formula; symmetry; theory; remark; result; experimental value
Ru4Os5Ga3Al3Si9; P-1; GGA-PBEsol; -; calculated minimum vertical gap between the valence and conduction bands 0.30 eV; -
LaBi2Te4I; No. 156; HSE; -; calculated minimum vertical gap between the valence and conduction bands 1.40 eV; -
Mg5Al6O14; No. 2; r²SCAN; -; calculated minimum vertical gap between the valence and conduction bands 5.75 eV; -
Co3Si7; Im-3m; r²SCAN; -; calculated minimum vertical gap between the valence and conduction bands 0.36 eV; -
Sr(NO3)2; No. 205; HSE; -; "calculated minimum vertical gap between the valence and conduction bands 5.98 eV; ρ 2.91 g cm⁻³; energy relative to competing phases -381 meV atom⁻¹"; density 2.989 g/cm³ (cubic, single crystal, 293 K)
AgBi2InS5; No. 12; HSE; -; calculated minimum vertical gap between the valence and conduction bands 1.44 eV; -
Ho6ReO12; No. 148; HSE; 4f levels left out; calculated minimum vertical gap between the valence and conduction bands 1.64 eV; -
NaLi2BaYCd2Sb4; No. 11; HSE; -; calculated minimum vertical gap between the valence and conduction bands 0.71 eV; -